Calculated properties

Q: What does HSE06 hybrid DFT give for the N_2O≡Si• dangling bond with added S, near the Si4O5N2/Si(001) interface (at a depth of 4.1 Å in amorphous Si4O5N2 from interface 1) (remark: one site in one model; the site was built around H, so may be tight; a lower structure may be missing; the passivant also bonds to other atoms; not checked against measurements)?
A: The passivation reaction energy (negative if exothermic) exchanging atoms with orthorhombic S8 (Fermi level at mid-gap of Si) is 0.35 eV and the passivation reaction energy (negative if exothermic) from H2S, releasing H2 (Fermi level at mid-gap of Si) is 0.78 eV.

Task: estimate the r2SCAN meta-GGA result for an As vacancy with added S near the interface of Al2O3 on cation-terminated In0.5Ga0.5As(001) (2.0 Å into the In0.5Ga0.5As from interface 1, the upper cation-terminated (001) face of In0.5Ga0.5As against Al2O3) (remark: one site in one model; includes a wider rearrangement of the stack; not checked against measurements).
Answer: passivation reaction energy (negative if exothermic) exchanging atoms with orthorhombic S8 (Fermi level at mid-gap of In0.5Ga0.5As) -2.35 eV and passivation reaction energy (negative if exothermic) from H2S, releasing H2 (Fermi level at mid-gap of In0.5Ga0.5As) -2.07 eV